r2SCAN+U run on TcMnBa2O6 (space group Pmn2_1) finished: density ρ = 5.99 g/cc, energy above the lowest-energy combination of other phases = 65 meV atom⁻¹
DFT (r2SCAN) run on RhRuW2B2 (space group Amm2) finished: enthalpy of formation = -0.19 eV per atom
PBEsol+DMFT at 600 K, paramagnetic run on Fe3Li8N6 (space group C2/c), double counting: following, kelvin: 600 finished: Eg (DMFT, paramagnetic) = 0.0 eV, maximum persistent local moment μ_loc (one Cartesian component, paramagnetic DMFT) = 2.4 μ_B, max. local √⟨m_z²⟩ (DMFT) = 2.84 μ_B
r2SCAN+rVV10 run on Li4SrCaSi2 (space group R-3m) finished: incompressibility = 41 GPa
DFT (PBE) run on AlVB (space group Cmcm) finished: density ρ = 4.46 g/cc, energy above the lowest-energy combination of other phases = 43 meV atom⁻¹, cohesive energy Ec = 5.56 eV per atom, DOS(EF) = 0.64 per eV per atom
DFT (r2SCAN) run on CaZnSn (space group P63mc) finished: density ρ = 5.26 g/cc, energy above the lowest-energy combination of other phases = -58 meV atom⁻¹, cohesive energy Ec = 2.86 eV per atom, DOS(EF) = 0.09 per eV per atom
r2SCAN+rVV10 run on SnIn2AuP3 (space group P3m1) finished: incompressibility = 64 GPa
r2SCAN+rVV10 run on Gd2LiRbS4 (space group Cmcm) finished: density ρ = 4.59 g/cc, energy above the lowest-energy combination of other phases = -3 meV atom⁻¹, cohesive energy Ec = 5.03 eV per atom